DFT results

* C5H4NBr3 [No. 12]: r²SCAN+rVV10 average partial charge on carbon by Bader partitioning 0.23 e, average partial charge on hydrogen by Bader partitioning 0.24 e, average partial charge on nitrogen by Bader partitioning -1.36 e, average partial charge on bromine by Bader partitioning -0.24 e
* ScAuP2 [P4/nmm]: r2SCAN average partial charge on scandium by Bader partitioning 1.68 e, average partial charge on gold by Bader partitioning -0.16 e, average partial charge on phosphorus by Bader partitioning -0.76 e